{"compound": "gaseous RuCl3(NH2)⁻", "system": "quartet, anion of: amidotrichlororuthenium", "method": "ωB97X-D3(BJ)", "remark": "a ground state's spin is unsure", "shortest center-to-ligand Ru-Cl distance [Å]": 2.302, "longest center-to-ligand Ru–Cl distance [Å]": 2.322, "d(Ru–N) [Å]": 1.930, "min ∠Cl-Ru-Cl [°]": 93, "maximum bond angle θ(Cl-Ru-Cl) [°]": 173, "min ∠Cl-Ru-N [°]": 86}